When a S–Ag defect pair (SO–AgZn) in ZnO (charge +3, atom: Ag with 3 O at 2.27 to 2.73 Å, 1 S at 2.32 Å and 4 Zn at 2.54 to 2.81 Å, part of the defect) is calculated with PBEsol ΔSCF on r2SCAN geometries (remark: such values missed their lab check, which had only other elements), the Ag 3d BE shift referenced to the silver-on-zinc defect with charge -1 is 3.44 eV.